{"compound": "Mg2ZnHgS4", "space_group": "P-42m, No. 111", "method": "HSE", "volume [Å³/atom]": 22.7}
{"compound": "AlPTe3Se", "space_group": "P1, No. 1", "method": "optB88-vdW", "volume [Å³/atom]": 31.1}
{"compound": "CaPdCoP2", "space_group": "F222, No. 22", "method": "r²SCAN+rVV10", "volume [Å³/atom]": 15.3}
{"compound": "Sr2PdPt", "space_group": "R3m, No. 160", "method": "r²SCAN", "volume [Å³/atom]": 33.7}